Crystal & Space group & System & Method & Strain energy [meV per atom] & Average in-plane normal stress (+ tensile, − compressive) [GPa] \\
\hline
tetragonal CuZr$_{2}$As$_{4}$ & P$\bar{4}$m2, tetragonal & -1.5% (001) biaxial strain & MACE-MPA-0 (machine-learned potential) & 5.076 & -3.053 \\